AlAs (F-43m) with S on 1.56% of the As sites (3.4×10²⁰ cm⁻³) (periodic array of neutral dopants, at the undoped r2SCAN lattice, no spin-orbit coupling) was studied in r2SCAN (remark: the same calculation in HSE06 missed its lab check), where its optical mass m_opt of the unperturbed host bands filled to the same electron concentration equals 0.376 m0 and its bare plasma frequency ω_p of the pristine host under rigid-band n-type doping to the same carrier density equals 1.12 eV.
cubic SiC (3C, F-43m) with 3.12% of the silicon atoms replaced by selenium (1.5×10²¹ cm⁻³) (periodic dopant array, charge state q = 0, cell fixed to the undoped r2SCAN lattice, local symmetry -43m, no SOC) was studied in r2SCAN (remark: the same calculation in HSE06 missed its lab check; another form is close in energy, and other methods may prefer it), where its optical mass m_opt of the unperturbed host bands filled to the same electron concentration equals 0.413 m0 and its bare plasma frequency ω_p of the pristine host under rigid-band n-type doping to the same carrier density equals 3.18 eV.